Simulation summary

- L12-ordered CoPd₃: PET-OMat-S (machine-learned potential) volume per atom 14.4 A^3/atom
- SrCuPb (P63/mmc): LDA volume per atom 25.5 A^3/atom
- trigonal Mg₄SnGeO₈ (P3m1, #156): rigid-ion Morse (force field) volume per atom 11.9 A^3/atom
- tetragonal WCu₂Ag (P4/mmm, #123): AM05 volume per atom 13.7 A^3/atom